DFT results

## Al diffusion along the symmetrical [1-10] tilt boundary (Σ = 3, (111) boundary plane) in face-centred cubic Ir
RPBE results
remark: the same calculation in r2SCAN missed its lab check
segregation energy from its most stable site in bulk Ir (negative if bound): -0.14 eV

## reaction Rh(MeCp)(chd)* → Rh(MeCp)* + chd* on Rh(211) precovered with 7.9 NH per nm², 1.78 nm² cell, chd: 1,3-cyclohexadiene
harmonic transition-state theory on r2SCAN+rVV10//rev-vdW-DF2 results
remark: the same calculation in rev-vdW-DF2 missed its lab check on clean surfaces' barriers; DFT didn't follow the whole path; the slab's lower magnetic state isn't used; may be too fast, as any rise to the separated fragments isn't counted
log10 of the forward rate constant in s⁻¹ (200 °C): -4.0
log10 of the forward rate constant in s⁻¹ (300 °C): -0.9
log10 of the forward rate constant in s⁻¹ (400 °C): 1.2
log10 of the reaction probability per collision from the gas (300 °C, if the layer doesn't block it): -8.1

## V_O defect in amorphous In-Mg oxide, In/Mg = 5/1, mean over sites
DD-PBE0 results
remark: a learned potential made the glass; not checked against measurements; leaves out sites that trap nothing, so probably too deep for the whole film; some of its traps are shallow in r2SCAN, and may ionise in a larger cell
transition level below conduction band (+2/0): -0.27 eV
transition level below conduction band (+2/0, after any downhill hop at each charge): -0.44 eV
transition level below conduction band (+2/0, with both charges kept at one site): 0.01 eV

## Sc-substituted wurtzite Zn₀.₆₇Mg₀.₃₃O (cation-site fraction 4.17%) with compensating cation vacancies (cation-site fraction 2.08%), stress-free, one quasi-random Zn29Mg16Sc2O48 cell, uniform polarization reversal through the layered hexagonal structure
r2SCAN results
spontaneous polarization (half the charge switched along c): 75.3 μC/cm²

## amorphous In-Ga-Zn oxide (In:Ga:Zn = 3:1:1), O atom (bonded to 2 In and 2 Zn; to 2 In and 3 Zn without the defect; 3.54 Å from the defect) at interstitial H (charge +1; as a hydroxyl; nearest metals In at 2.4 Å, Zn at 2.5 Å, Zn at 2.6 Å, In at 2.6 Å and In at 2.6 Å)
r2SCAN results
remark: not checked against measurements; a learned potential made the glass; without the cell's charged background, about 0.2 eV higher per unit of positive charge; with the core hole its sign may differ
initial-state O 1s binding-energy shift (relative to its element's mean in the defect-free film): -0.21 eV
initial-state O 1s binding-energy shift (relative to the same atom without the defect): 0.27 eV

## α-cristobalite SiO₂(101) with a single-silanol density of 4.9 nm⁻², reaction O-Pd(acac)* + HCOOH → O-Pd(O2CH)* + Hacac (co-reactant's ligand exchange; following O-H* + Pd(acac)2 → O-Pd(acac)* + Hacac; the grafted Pd is bonded to one O and one OH of the surface), 1.63 nm² cell
rev-vdW-DF2//r2SCAN+rVV10 results
remark: not checked against measurements; other bonds change too
reaction energy (from the separated reactants to the separated products): 1.07 eV
desorption energy of the gaseous product: 0.62 eV

## Si vacancy with added 2 H near the interface of HfO2/SiO2 on Si0.75Ge0.25(001) strained to Si, 3.1 Å into the Si0.75Ge0.25 from interface 1, the upper (001) face of Si0.75Ge0.25 against SiO2
HSE06 results
remark: one site in one model; not checked against measurements
binding energy (positive if bound) relative to 2 free H atoms (charge 0 before and after): 6.42 eV
binding energy (positive if bound) relative to 2 free H atoms (Fermi level at the VBM of Si0.75Ge0.25): 6.42 eV

## bare Pt(111), surface Pt atom (bonded to 9 Pt, and to C of the adsorbate; 0.1 Å above the adsorbate-free surface's top heavy atom; one of 3 alike) beside the adsorbed product of the step Pt(MeCp)Me3 → C9H15Pt* + H* (Pt(MeCp)Me3 dissociates at a C-H bond of the ring's methyl), coverage 0.94 per nm²
PBEsol ΔSCF on r2SCAN+rVV10 geometries results
remark: its lab check passed, but had no case like this; the program warned about the relaxation's electronic state; the product may have lower forms
core-level Pt 4f7/2 binding energy (from the Fermi level, calibrated to one measured line): 71.04 eV
core-level Pt 4f7/2 binding-energy shift (relative to the substrate's own line): -0.02 eV